First-principles data

B2 AlY, point defect V_Al^×, 32-atom supercell, Al-rich conditions by DFT (LDA) (remark: doubtful: it includes the strain energy of another functional's geometry) => formation energy 1.53 eV
Mg3Ca5C16 [Fmmm] by DFT-HSE06 => calculated band gap 3.28 eV
glaserite-type Rb1.5Na0.5RuO4, point defect Rb_i^×, supercell of 28 atoms by B3PW91 (remark: doubtful: the run may have ended in a false, metastable or unconverged electronic or spin state) => calculated widest gap near the Fermi level 0.564 eV, calculated gap between filled and empty levels 0.226 eV, net spin moment of the cell 1 μB, largest spin moment on one atom 0.308 μB
Hf4S [P2/c] by DFT-r2SCAN => formation energy -0.63 eV/atom